Within GW (G₀W₀@PBE), SrMg2Ti2O7 (Imm2) (at 8 GPa) is found to have a calculated E_gap of 3.93 eV.
MnBeZn2O4 (I-42m) (-1.6% uniaxial strain along [110]) was studied in PET-OMat-S (machine-learned potential) (remark: without LO-TO splitting), where its highest phonon wavenumber at q = 0 (without LO–TO splitting) equals 652 cm^-1.